When AlBN2 (P-4m2, #115) (under biaxial strain of +1.5% in the (001) plane) is calculated with WC, the calculated energy gap is 2.87 eV.

As measured, Si0.5Ge0.5 (alloy, amorphous) has an optical gap of 1.43 eV (film, hydrogenated a-Si,Ge:H, about 50 at.% Ge, magnetron sputtered, Tauc plot). When SiGe (P-6m2) is calculated with GW (G₀W₀@PBE), the calculated energy gap is 0.86 eV.

We ran r2SCAN on Heusler GaNi2Ta and found that its calculated energy gap is 0.00 eV.

As measured, BaSe (Fm-3m) has a band gap of 3.42 eV (NaCl type, single crystal, 2 K, indirect, X conduction band to Gamma valence band). When NaCl-type BaSe is calculated with HSE06@PBE, the calculated energy gap is 2.69 eV.

Measurements on unstrained CoAl (Pm-3m) find a band gap of 0 eV (metallic, no gap). We ran PBEsol on CoAl (P4/mmm) (on the lattice of TiAl) and found that its calculated energy gap is 0.00 eV.

We ran WC on rock-salt LiH and found that its calculated energy gap is 2.81 eV.

Experiment gives GaN (F-43m) a band gap of 3.3 eV (zincblende, 0 K). We ran GW (G₀W₀@PBE) on β-GaN and found that its calculated energy gap is 2.88 eV.

Experiment gives unstrained InP (zincblende, F-43m) a band gap of 1.34 eV (300 K, direct). When zinc-blende InP (F-43m, #216) (+3% axial strain along [001] at fixed cross-section) is calculated with PBE, the calculated energy gap is 0.23 eV.